W2MoReSe8 (No. 156), pressurized to 4 GPa / PBE+D3(BJ) / density of states within about 0.4 eV of the Fermi energy 0.244 states/eV per atom / largest on-site spin moment 0.001 Bohr magnetons
ZnCuSi (P-62m) / SevenNet-0 (machine-learned potential) / atomic volume 14.5 Å³/atom